Simulation summary

Within LDA, rhombohedral Co1 Cu3 (R-3m) is found to have a calculated electronic band gap of 0.00 eV. orthorhombic Ga1 Li1 S1 Se1 (I212121) (-2% (010) biaxial strain) was studied in r²SCANh, where its calculated electronic band gap equals 3.85 eV. Within HISS, tetragonal K1 Li2 S4 Sb1 (I-42m) (+4.5% [110]/[001] shear strain) is found to have a calculated electronic band gap of 3.76 eV. Ca2LuWO6 (C2/m) (on the lattice of Sr2LuWO6) was studied in HISS, where its calculated electronic band gap equals 0.00 eV. rhombohedral Al1 As4 Ga5 P2 (R3) was studied in DD-r²SCANH, where its calculated electronic band gap equals 1.79 eV. Within HISS, trigonal C5 Mo1 Nb1 W3 (P3m1) is found to have a calculated electronic band gap of 0.00 eV. monoclinic Cd1 Pb2 Se6 Sn3 (C2/m) was studied in PBEsol, where its calculated electronic band gap equals 0.16 eV. Within HSE06, LuLi2GaS4 (I-4) is found to have a calculated electronic band gap of 4.21 eV. orthorhombic Ag1 Au1 In1 Pd1 (Pmmm) (using the PdAuCuIn cell parameters) was studied in TPSS, where its calculated electronic band gap equals 0.00 eV. Within optB88-vdW, tetragonal Mg1 N1 Sc1 Y2 (P4/mmm) is found to have a calculated electronic band gap of 0.00 eV. Within WC, triclinic ordered In1.25Ga0.25Al0.5O3 (P1) is found to have a calculated electronic band gap of 1.84 eV. Within LDA, orthorhombic ordered Ge0.7Si0.3 (Imm2) is found to have a calculated electronic band gap of 0.36 eV.